DFT results

[DFT-r2SCAN] interstitial O2 molecule in a-InGaZnO of composition In:Ga:Zn = 1:2:1, mean over sites next to voids (remark: a learned potential made the glass; not checked against measurements, and a related check on crystals missed): effective correlation energy U = 0.26 eV
[HISS] oxygen vacancy near the a-Al2O3/a-SiO2 interface, interface 1, depth 3.7 Å into a-Al2O3, 3 aluminum neighbors (remark: one site in one model; includes a wider rearrangement of the stack; not converged with the cell's size; a lower structure may be missing; the same calculation in HSE06 missed its lab check): effective correlation energy U (charge +1) = -1.87 eV
[DFT-r2SCAN] oxygen vacancy near the a-SiO2/a-InGaZnO4 interface (model 2), interface 1, depth 4.4 Å into a-SiO2, 2 silicon neighbors (remark: one site in one model; a nearby site is lower; a lower state of another sort isn't counted; not converged with the cell's size; the same calculation in HSE06 missed its lab check): effective correlation energy U (charge +1) = -0.83 eV
[TASK] Si vacancy close to the interface of a Si0.5Ge0.5 epilayer pseudomorphically strained to Si(001), at a depth of 0.7 Å in the Si0.5Ge0.5 from interface 1, with 2 Ge + 2 Si as nearest neighbors (remark: one site in one model; the same calculation in HSE06 missed its lab check): effective correlation energy U (charge -1) = 0.30 eV
[HISS] nitrogen-on-oxygen substitutional defect in InGaZnO4 (amorphous, 270 K/ps cooling), where the host O atom was bonded to Ga at 1.87 and 1.92 Å, to In at 2.18 Å and to Zn at 2.22 Å (remark: a learned potential made the glass; not checked against measurements, and a related check on crystals missed; a single hole may be bound too weakly; one site in one model; may include the glass's own relaxation): effective correlation energy U = -0.03 eV
[HISS] O-O dimer formed by self-trapped holes (peroxide, defect charge +2) in an amorphous oxide with cation ratio In:Ga:Zn = 4:2:3, localized within a few Å of an O site at the valence band maximum, originally coordinated by one Zn (1.90 Å) and two In (2.04, 2.17 Å) (remark: a learned potential made the glass; not checked against measurements, and a related check on crystals missed; a single hole may be bound too weakly; one site in one model): effective correlation energy U = -0.87 eV
[DFT-r2SCAN] O_i point defect near the interface of a-Al2O3 on a-InGaZnO4, 0.5 Å inside a-InGaZnO4 from interface 1, coordinated by 1 O (q = +2) or by 2 Ga and 1 Zn (q = -2) (remark: one site in one model; the same calculation in HSE06 missed its lab check): effective correlation energy U (charge +1) = 0.24 eV
[DFT-HSE06] N vacancy near the interface of SiO2 on the polar faces of GaN, in GaN, 3.9 Å from interface 1 (GaN (0001), Ga face, against SiO2), 4 Ga neighbours (remark: one site in one model; this method missed its lab check): effective correlation energy U (charge +1) = 2.42 eV, effective correlation energy U (charge 0) = 0.05 eV
[DFT-HSE06] interstitial H near the SiO2/Si(111) interface, distance to interface 2 = 0.1 Å, in a-SiO2, CN(Si) = 2 at q = +1, CN(Si) = 1 at q = -1 (remark: one site in one model; this method missed its lab check): effective correlation energy U (charge 0) = -0.07 eV
[HSE06 (relaxed in HSE06)] self-trapped holes (a peroxide at charge +2) in amorphous Ga-Zn oxide (Ga:Zn = 2:1), on atoms within a few Å of an O site at the top of the valence band, originally bonded to Ga at 1.85 Å, Zn at 1.91 Å, Zn at 1.94 Å (remark: a learned potential made the glass; not checked against measurements, and a related check on crystals missed; one site in one model): effective correlation energy U = -0.41 eV
[DFT-r2SCAN] C-for-Si substitution in the near-interface region of the SiO2/4H-SiC(1-100) stack, in 4H-SiC, 2.0 Å from interface 1, site coordinated by 4 C (remark: one site in one model; the same calculation in HSE06 missed its lab check): effective correlation energy U (charge 0) = 2.25 eV, effective correlation energy U (charge -1) = 0.64 eV
[DFT-r2SCAN] near-interface Ge dangling bond with two Si and one Ge back-bonds at SiO2 on strain-relaxed Si0.75Ge0.25(001), within Si0.75Ge0.25, 0.9 Å from interface no. 1 (remark: one site in one model; a lower electronic state wasn't relaxed; the same calculation in HSE06 failed its lab check on Si and SiC): effective correlation energy U (charge 0) = 0.62 eV
[DD-PBE0] O interstitial in 4:1:1 (In:Ga:Zn) amorphous In-Ga-Zn oxide, site relaxing to a peroxide at q = 0, first O: d(O–In) = 2.16, 2.18 Å, second O: d(O–Zn) = 2.07 Å, d(O–In) = 2.32, 2.40 Å (remark: a learned potential made the glass; not checked against measurements, and a related check on crystals missed; a single hole may be bound too weakly; one site in one model): effective correlation energy U = -0.86 eV
[HISS] O interstitial in 3:1:1 (In:Ga:Zn) amorphous In-Ga-Zn oxide, at a site where it rests at charge 0 as a peroxide ion, with O bonded to Ga at 1.95 Å, Zn at 2.14 Å, In at 2.30 Å, and O bonded to Zn at 2.09 Å, In at 2.26 Å, In at 2.43 Å (remark: a learned potential made the glass; not checked against measurements, and a related check on crystals missed; a single hole may be bound too weakly; one site in one model; includes a lasting rearrangement of the glass): effective correlation energy U = -0.64 eV
[DFT-HSE06] near-interfacial oxygen vacancy in the Si4O5N2/Si(001) system, interface 1, depth 0.6 Å into a-Si4O5N2, 2 silicon neighbors (remark: one site in one model; this method missed its lab check): effective correlation energy U (charge +1) = -0.53 eV, effective correlation energy U (charge 0) = 2.24 eV, effective correlation energy U (charge -1) = 0.32 eV
[DFT-r2SCAN] O-O dimer formed by self-trapped holes (peroxide, defect charge +2) in an amorphous oxide with cation ratio In:Ga:Zn = 5:1:3, residing within a few Å of oxygen at the upper edge of the valence band, initially bound to zinc at 1.90, 1.94 and 1.95 Å and to indium at 2.64 Å (remark: a learned potential made the glass; not checked against measurements, and a related check on crystals missed; a single hole may be bound too weakly; one site in one model): effective correlation energy U = 0.10 eV
[DFT-r2SCAN] substitutional nitrogen impurity (N_O) in an amorphous oxide of In and Ga in the atomic ratio 3:1, O site, d(Ga–O) = 1.93, 1.93 Å and d(In–O) = 2.13 Å in the defect-free cell (remark: a learned potential made the glass; not checked against measurements, and a related check on crystals missed; a single hole may be bound too weakly; one site in one model): effective correlation energy U = -0.46 eV
[HSE06 (relaxed in HSE06)] N_O in a-Ga2O3, O site originally coordinated by three Ga atoms at 1.86, 1.90 and 1.92 Å (remark: a learned potential made the glass; not checked against measurements, and a related check on crystals missed; one site in one model): effective correlation energy U = -0.24 eV
[TASK] oxygen vacancy near the a-ZrO2/a-Al2O3 interface, interface 2, depth 5.6 Å into a-ZrO2, 3 zirconium neighbors (remark: one site in one model; a nearby site is lower; a lower state of another sort isn't counted; the defect moves or rebonds away from this site; includes a wider rearrangement of the stack; not converged with the cell's size; a lower structure may be missing; the same calculation in HSE06 missed its lab check): effective correlation energy U (charge +1) = 0.64 eV
[HISS] a Si dangling bond (backed by two Si and one O) near the interface of La-doped HfO2/SiO2 on Si(001), 0.5 Å into the Si from interface 1, the upper (001) face of Si against SiO2 (remark: one site in one model; the same calculation in HSE06 failed its lab check): effective correlation energy U (charge 0) = 1.13 eV
[HISS] oxygen vacancy near the a-Al2O3/a-InGa3Zn2O8 interface, interface 2, depth 3.1 Å into a-Al2O3, 3 aluminum neighbors (remark: one site in one model; a lower structure may be missing; the same calculation in HSE06 missed its lab check): effective correlation energy U (charge +1) = -1.06 eV
[HSE06 (relaxed in HSE06)] N on O's site in amorphous In2O3, mean over sites (remark: a learned potential made the glass; not checked against measurements, and a related check on crystals missed): effective correlation energy U = -0.18 eV
[DD-PBE0] interstitial O in amorphous In-Ga-Zn oxide (In:Ga:Zn = 3:2:1), at a site where it rests at charge 0 as a peroxide ion, with O bonded to In at 2.11 Å, In at 2.34 Å, In at 2.56 Å, and O bonded to In at 2.17 Å, In at 2.26 Å, In at 2.31 Å (remark: a learned potential made the glass; not checked against measurements, and a related check on crystals missed; a single hole may be bound too weakly; one site in one model; includes a lasting rearrangement of the glass): effective correlation energy U = -0.72 eV
[HISS] H interstitial defect near the Al2O3–GaN(0001) interface, a-Al2O3/GaN(0001) (Ga face) interface 1, 0.6 Å into the a-Al2O3, 1 O bonded at q = +1, 1 Al bonded at q = -1 (remark: one site in one model; its depth differs with its charge; the same calculation in HSE06 missed its lab check): effective correlation energy U (charge 0) = -4.01 eV
[DFT-HSE06] oxygen vacancy near the a-HfO2/a-InGaZnO4 interface, a-HfO2 side, 0.8 Å from interface 1, local coordination 1 Ga + 2 Hf + 1 Zn (remark: one site in one model; a nearby site is lower; a lower state of another sort isn't counted; includes a wider rearrangement of the stack; not converged with the cell's size; a lower structure may be missing; this method missed its lab check): effective correlation energy U (charge +1) = -1.29 eV
[DFT-HSE06] near-interfacial oxygen vacancy in the GeO2/Ge(001) system, interface 2, depth 3.5 Å into a-GeO2, 2 germanium neighbors (remark: one site in one model; this method missed its lab check): effective correlation energy U (charge +1) = -0.55 eV, effective correlation energy U (charge 0) = 1.92 eV, effective correlation energy U (charge -1) = 0.35 eV
[DD-PBE0] O interstitial in amorphous In-Ga-O (In:Ga = 1:2), site with a peroxide configuration at q = 0, O–Ga = 1.95 Å and O–In = 2.18 Å on one O, O–In = 2.14 and 2.15 Å on the other (remark: a learned potential made the glass; not checked against measurements, and a related check on crystals missed; a single hole may be bound too weakly; one site in one model; includes a lasting rearrangement of the glass): effective correlation energy U = -1.35 eV
[TASK] oxygen vacancy near the a-HfO2/a-InGa3Zn2O8 interface, a-InGa3Zn2O8 side, 2.6 Å from interface 2, local coordination 1 Ga + 1 In + 1 Zn (remark: one site in one model; not converged with the cell's size; a lower structure may be missing; the same calculation in HSE06 missed its lab check): effective correlation energy U (charge +1) = -1.54 eV
[DFT-r2SCAN] O-O dimer formed by self-trapped holes (peroxide, defect charge +2) in an amorphous oxide with cation ratio In:Ga:Zn = 2:3:1, on atoms within a few Å of an O site at the top of the valence band, originally bonded to Ga at 1.79 Å, In at 2.06 Å (remark: a learned potential made the glass; not checked against measurements, and a related check on crystals missed; a single hole may be bound too weakly; one site in one model; includes a lasting rearrangement of the glass): effective correlation energy U = -0.38 eV
[TASK] oxygen vacancy near the a-HfO2/a-Al2O3 interface, interface 2, depth 4.1 Å into a-HfO2, 3 hafnium neighbors (remark: one site in one model; a lower structure may be missing; the same calculation in HSE06 missed its lab check): effective correlation energy U (charge +1) = 0.15 eV
[HSE06 (relaxed in HSE06)] N on O's site in amorphous In-Ga-Zn oxide (In:Ga:Zn = 2:2:1), at an O site originally bonded to In at 2.04 Å, In at 2.06 Å, In at 2.07 Å (remark: a learned potential made the glass; not checked against measurements, and a related check on crystals missed; one site in one model): effective correlation energy U = -0.10 eV
[HISS] O_i point defect near the interface of a-HfO2 on a-In3GaZn2O8, 0.9 Å into the amorphous HfO2 from interface 1, bonded to 2 Hf + 1 O at charge +1, bonded to 1 Hf + 1 In + 1 Zn at charge -2 (remark: one site in one model; the same calculation in HSE06 missed its lab check): effective correlation energy U (charge 0) = 1.00 eV, effective correlation energy U (charge -1) = -0.91 eV